DFT results

* SnSi2Ge3 (space group P3m1), under biaxial strain of -1.5% in the (0001) plane, other dimensions fixed: DFT-PBEsol density of states within about 0.2 eV of the Fermi level 0.119 states/eV per atom, energy relative to the unstrained cell 5.994 meV/atom, mean in-plane stress, positive in tension -2.622 GPa
* Al3GaInAs5 (space group R3m): GFN1-xTB (tight binding) (remark: without LO-TO splitting) highest zone-center phonon 360 cm-1
* InPbAgS3 (space group Cm): PET-OMat-S (machine-learned potential) shear modulus (Hill average) 7.24 GPa, Young's modulus (Hill average) 20.43 GPa, Poisson's ratio (Hill average) 0.410, longitudinal speed of sound in a polycrystal 3.022 km/s, transverse speed of sound in a polycrystal 1.181 km/s, elastic Debye temperature 131.2 K
* Ti4Pt4SnSi3 (space group P-43m): TM electron effective mass 0.57 m_e
* NbRhCu (space group I4mm): DFT-HSE06 (remark: doubtful: it includes the strain energy of another functional's geometry) formation energy -0.31 eV/atom
* ZnAuZr2 (space group Pmm2): DFT-r2SCAN resistivity at 300 K 72.6 μΩ cm
* Ga4P2AsSb (space group P-42m): PET-OMAD-S (machine-learned potential) volume 22.7 Å³/atom
* GaAgGeSe4 (space group I-4), +2.4% axial strain along [100] at fixed cross-section: DFT-r2SCAN static dielectric constant 10.2